Simulation summary

Crystal & Symmetry & System & Functional & Remark & Result \\
\hline
alpha-alumina & #167 & Na$_{i}$ center, BTE-RTA, T = 300 K, q = +1, n$_{def}$ = 1e20 cm⁻³, carrier-phonon scattering not included & r²SCAN + T-matrix and Boltzmann transport & this method missed its lab check on dopants that give free carriers; the defect's scattering is probably a little low & frequency below which phonons contribute 50% of κ$_{L}$ 4.4 THz; MFP at the 50% point of the phonon thermal conductivity accumulation function 67 nm \\
hexagonal lanthanum oxide & - & Zn$_{La}$ center, μ$_{tot}$(q = -1) = 0 μB, μ$_{tot}$(q = -2) = 1 μB & HSE06 hybrid DFT & one charge is never the lowest (negative U); one vibration describes it poorly; the host also self-traps holes; such values missed their lab check & 0 K emission peak width (FWHM) for capture of a VBM hole by the -2 charge state 0.45 eV \\
β-Si$_{3}$N$_{4}$ (0001) surface without adsorbates & - & surface Si atom (bonded to 3 N, and to C of the adsorbate; 0.2 Å below the adsorbate-free surface's top heavy atom) beside intact adsorbed RuCp2, surface concentration Γ = 0.67 nm⁻² & r²SCAN+rVV10 & the surface is metastable, as it has a lower form; partly dissociated, with a bond stretched by over 18% & smallest bond length d(Si–N) 1.63 Å; longest Si–N bond length 1.84 Å; interatomic distance of the Si-C bond (substrate to adsorbate) 1.97 Å \\
MoO$_{2}$Cl$_{2}$ on hydroxyl-covered monoclinic HfO$_{2}$ ($\bar{1}$11) with μ1-OH, bridging OH and H$_{2}$O densities of 2.3, 2.3 and 2.3 nm⁻², respectively & - & molecularly adsorbed at 0.76 per nm² & r²SCAN+rVV10 & a bond of the surface opens & Bader charge on the adsorbate (net, positive for electron loss) -0.29 e; adsorption-induced change in vacuum level, ΔE$_{vac}$ 0.58 eV \\
monoclinic IGZO & #10 & W$_{In}$ center, ordered Ga/Zn rows, defect charge +3, site: In, nearest neighbors: 6 × O at 2.15–2.21 Å & r2SCAN meta-GGA & such values missed their lab check & initial-state ΔBE(O 1s) w.r.t. perfect crystal (one atom at r = 1.9 Å from defect center, 3rd highest value of 3 site types at this r) 1.56 eV; initial-state O 1s core-level shift (ΔBE) from pristine bulk for one atom in the shell 1.9 Å from the defect center, ranked 2nd of the shell's 3 site classes by decreasing value 1.73 eV; initial-state O 1s core-level binding-energy shift relative to the perfect crystal (single atom 1.9 Å from the defect center, highest value among 3 inequivalent sites at that distance) 1.82 eV; initial-state ΔBE(O 1s) w.r.t. perfect crystal (one atom at r = 2.0 Å from defect center, 3rd highest value of 3 site types at this r) 1.25 eV; initial-state O 1s core-level shift (ΔBE) from pristine bulk for one atom in the shell 2.0 Å from the defect center, ranked 2nd of the shell's 3 site classes by decreasing value 1.41 eV; initial-state O 1s core-level binding-energy shift relative to the perfect crystal (single atom 2.0 Å from the defect center, highest value among 3 inequivalent sites at that distance) 1.47 eV \\
a-InZnO (In:Zn = 1:3) & - & O atom (bonded to 4 Zn at 1.98 to 2.20 Å), pristine, quenched model 1 & r²SCAN with semicore states & such values missed their lab check; a learned potential made the glass & C_Q (e²qQ/h) of ¹⁷O -2.23 MHz \\
dissociation of adsorbed Al(CH$_{3}$CH(CH$_{2}$)CH$_{3}$)2Cl into adsorbed Al(CH$_{3}$CH(CH$_{2}$)CH$_{3}$)Cl and CH$_{3}$CH(CH$_{2}$)CH$_{3}$ on Al-terminated Al$_{3}$Ta(110) & - & - & RPBE//rev-vdW-DF2 & a pose with a barely broken bond is lower & intrinsic activation energy of the surface step, from the adsorbed reactant 0.03 eV \\
aqueous [MnO3(OH)] & - & tetrahedral, singlet & ωB97M-V/SMD//B3LYP-D4 with no outer waters & - & highest occupied MO energy -11.820 eV; lowest virtual orbital energy ε$_{L}$ (possibly a diffuse state) -2.801 eV; gas-to-solution transfer energy (continuum solvent model) -30.7 kJ/mol; molecular dipole moment 2.71 D \\
the gas-phase dissociative ionization e⁻ + SiCl2(NMe2)2 → SiCl(NMe2)2 + Cl⁺ + 2 e⁻ & - & - & r²SCAN-D4//ωB97X-D3(BJ) & not checked against measurements & reaction threshold energy from thermochemistry at 0 K 17.80 eV \\
O-precovered Ru(0001) (0.25 ML, hcp sites, 2×2) & - & C atom (bonded to H, C and N; C-C 1.36 Å, C-N 1.37 Å) of intact adsorbed imidazole, surface concentration Γ = 0.99 nm⁻² & r²SCAN on r²SCAN+rVV10 geometries & the hole is probably overscreened in this small cell & q$_{Bader}$(C) with the core hole (hole charge included) -0.80 e; change in adsorbate Bader electron population from the ground state to the core-hole state (overestimates electron transfer) 0.58 \\
an adlayer of atomic Ni on Ni(111) & - & 0.85 nm² cell & RPBE//rev-vdW-DF2 & not checked against measurements & average formation energy per adsorbate at a coverage of 1.2 nm⁻², relative to bulk Ni 1.05 eV; average formation energy per adsorbate at a coverage of 18.9 nm⁻², relative to bulk Ni 0.00 eV \\
formation of cyclo[C(CH)CCCHCH]* and H* from cyclo[C(CH)CCHCHCH]* on the Si termination of PtSi(011) (lattice constants b < a < c) & - & - & rev-vdW-DF2 & not checked against measurements & energy change of the surface reaction, each species adsorbed on its own 0.51 eV \\